{"compound": "low-density a-InGaZnO₄ (ρ = 5.53 g/cm³)", "system": "O atom (bonded to 1 In and 2 Ga at 1.87 to 2.20 Å), defect-free, quenched sample 6", "method": "HSE06 on r2SCAN geometries", "remark": "such values missed their lab check; a learned potential made the glass", "¹⁷O quadrupolar coupling constant C_Q [MHz]": 6.27}